compound; space group; system; method; remark; m_e* [m_e]; experiment
SrCaTiSnO6; I-4, tetragonal; -; LDA; -; 0.64; -
CsPbCl2Br; P4/mmm, tetragonal; -; rSCAN; -; 0.23; -
MgZn3O4; P3m1, trigonal; (0001) in-plane biaxial strain of +1.2%; PBEsol; -; 0.19; -
Bi3Sb3Se2STe6; -; atomically thin sheet, in-plane uniaxial ε = +1.5%, ⊥ shortest lattice translation; PBE; -; 0.10; -
lithium scandium tetrafluoride (LiScF4); R-3m, rhombohedral; -; PBEsol; doubtful; 7.89; -
SnGe3Si2N8; Pm, monoclinic; -; r2SCAN; -; 0.30; -
InGaAl2O6; Cm, monoclinic; (010) in-plane biaxial strain of -3%; PBEsol; -; 0.30; -
Hf3TiO8; P-42m, tetragonal; in the Hf3ZrO8 lattice; LDA; -; 2.15; -
Cd2TeSe; Cm, monoclinic; ε_[010] = +3%, uniaxial; r²SCAN+D3(BJ); -; 0.09; -
Cd2TiSiO6; P4/mmm, tetragonal; -; PBE; doubtful: the gap is so narrow that the bands may be inverted; 0.20; -
calcium ferrite (CaFe2O4); I41/amd, tetragonal; -; MS2; -; 2.43; -
Sn3GeO4; C2/m, monoclinic; -; rev-vdW-DF2; -; 0.41; -
TiO2-II; Pbcn; -; rev-vdW-DF2; doubtful; 2.01; TiO2 (anatase, I41/amd): electron mass = 1 m_e (approximate)
Pb2TiZrO6; P4/mmm; at 4.5 GPa; LDA; doubtful; 0.72; -
Zn4Te2SSe; Amm2; at 4 GPa; TASK; -; 0.23; -
Ga3AlP4; Cm, monoclinic; -; PBE; -; 0.19; -
PbCaZr2O6; Cmmm, orthorhombic; -; PBEsol; -; 0.64; -
Pb3Ti2SnO9; Pm, monoclinic; (001) in-plane biaxial strain of +2.25%; PBEsol; doubtful; 3.93; -
CdZnSn2O6; R3; -; PBE; -; 0.16; -
TiWO5; I4mm, tetragonal; -; r2SCAN; doubtful; 0.41; -
TaRuCN; R3m, rhombohedral; -; SCAN; -; 0.56; -
YScAl2N4; Pmm2, orthorhombic; (001) in-plane biaxial strain of -3%; LDA; doubtful; 0.31; -
Mg2GeSiO6; Cc, monoclinic; +4.5% shear deformation between [100] and [010]; RPBE; -; 0.46; -
InGa2P3; R3, rhombohedral; in the InGa2As3 lattice; PBEsol; -; 0.04; -